Calculated properties

Formula & Symmetry & Case & Functional & Remark & Energy of substitution [eV] \\
\hline
beta-BiI & C2/m & As substituting for Bi (3-fold site), 1 in 12 & MACE-MPA-0+D3(BJ) (machine-learned potential) & - & 0.33 \\
HfZrTi2O8 & Pmm2 & P substituting for O (site 4 of 8), 1 in 16 & r2SCAN & doubtful: it includes the strain energy of another functional's geometry & 8.25 \\
TiPtSe$_{3}$Te & - & P$_{\mathrm{Te}}$ in a sheet, 1/6 substitution & PET-MAD-S 1.6 (machine-learned potential) & - & 0.88 \\
Heusler LiAg$_{2}$Sn & Fm$\bar{3}$m & Hf$_{\mathrm{Sn}}$, 1/8 substitution & PBE & doubtful: it includes the strain energy of another functional's geometry & 1.63 \\
In$_{2}$YAlN$_{4}$ & Pm & Cd$_{\mathrm{Y}}$, 1/4 substitution & PBE & doubtful: it includes the strain energy of another functional's geometry & 5.02 \\
CsCl-type LiPd & Pm-3m & Ag substituting for Pd, 1 in 16 & SevenNet-l3i5 (machine-learned potential) & - & 0.31 \\
P & - & Zn substituting for P in a sheet, 1 in 32 & PBEsol & - & 1.27 \\
LiNiO2 & I41/amd & Mg substituting for Li, 1 in 8 & PBE & - & -1.58 \\
Ga2AlAs3 & Imm2 & Sn substituting for As (next to 1 Al and 3 Ga), under +0.75% of biaxial strain in the (001) plane, 1 in 15 & PBE & doubtful: it includes the strain energy of another functional's geometry & 1.80 \\
rutile-type SiO$_{2}$ & - & B$_{\mathrm{Si}}$, 1/8 substitution & r2SCAN & doubtful & 5.44 \\
In$_{2}$CO & P3m1 & Cl$_{\mathrm{O}}$, 1/9 substitution & PBE & - & 1.97 \\
A-type La$_{2}$O$_{3}$ & - & As$_{\mathrm{O}}$ (6-fold site), 1/18 substitution & MACE-MPA-0 (machine-learned potential) & - & 4.96 \\
W$_{4}$S$_{7}$Se & Cm & P$_{\mathrm{S}}$ (site 4 of 7), 1/14 substitution & PBE+D3(BJ) & - & 1.76 \\
Ge$_{2}$Si & Pm & Ga$_{\mathrm{Si}}$ (site 2 of 4), 1/8 substitution & LDA & doubtful: it includes the strain energy of another functional's geometry & 0.24 \\
Al$_{5}$P$_{2}$As$_{3}$ & R3m & Zn$_{\mathrm{Al}}$ (site 3 of 5), 1/15 substitution & r2SCAN & - & 1.46 \\
Sn2Si4C5Ge & Pm & Al substituting for Sn (4-fold site), 1 in 4 & r2SCAN & - & -1.37 \\
Hf$_{4}$C$_{3}$N & Pm$\bar{3}$m & O$_{\mathrm{C}}$, 1/12 substitution & LDA & doubtful & -4.40 \\
Sc$_{4}$InN$_{5}$ & C2/m & O$_{\mathrm{N}}$ (next to 1 In and 5 Sc), 1/15 substitution & PBEsol & doubtful: it includes the strain energy of another functional's geometry & -2.75 \\
InAlO2 & P63/mmc & Cd substituting for In, 1 in 8 & PBEsol & doubtful & 0.54 \\
Ga$_{3}$Al$_{2}$As$_{5}$ & Cm & Si$_{\mathrm{Ga}}$ (site 1 of 3), 1/9 substitution & WC & doubtful: it includes the strain energy of another functional's geometry & 1.23 \\
TiMoAg2Al4 & #123 & Mo-site Ta, 1 of 4 replaced & PBEsol & - & 0.39 \\
Ge$_{4}$Si$_{3}$C & R3m & Al$_{\mathrm{Si}}$ (site 1 of 3), 1/12 substitution & PBEsol & - & -1.19 \\
Mg$_{2}$SnSiO$_{6}$ & R3 & Sb$_{\mathrm{Si}}$, 1/4 substitution & LDA & doubtful: it includes the strain energy of another functional's geometry & 6.56 \\
Ga$_{3}$AlAs$_{4}$ & P$\bar{4}$m2 & Si$_{\mathrm{Ga}}$ (site 1 of 2), +1% (001) epitaxial strain, dopant fraction 1/12 & r2SCAN+D3(BJ)-ATM & doubtful & 1.62 \\